Calculated properties

| compound | system | theory | remark | quadrupole coupling eQVzz/h of ¹³⁷Ba [MHz] | field-gradient asymmetry η | net spin on the atom (in its Voronoi cell) [electrons] | net s spin on the atom (in its PAW sphere) [electrons] | net p spin on the atom (in its PAW sphere) [electrons] | net d spin on the atom (in its PAW sphere) [electrons] |
|---|---|---|---|---|---|---|---|---|---|
| m-hafnium oxide | Ba_{Hf}–Li_{i} center, charge 0, spin 1/2, about C1 symmetry, nucleus: Ba with 8 O at 2.37 to 3.21 Å, part of the defect, 4.41 Å from the atom with the most spin | HSE06 hybrid DFT | this charge is never the stable one | -109 | 0.86 | 0.013 | 0.001 | 0.009 | 0.004 |